DFT results

r²SCAN+rVV10 gives the reaction MoF6 → MoF5* + F* on aminated monoclinic HfO2(001), with 3.8 bridging NH2 and 3.8 bridging OH per nm² (1.06 nm² cell) (remark: other bonds change too; the slab has a lower form) a net Bader charge of the reacting Hf atom at the TS of 2.69 e, a net Bader charge of the reacting O atom at the TS of -1.09 e, a net Bader charge of the reacting Mo atom at the TS of 3.12 e and a net Bader charge of the reacting F atom at the TS of -0.69 e.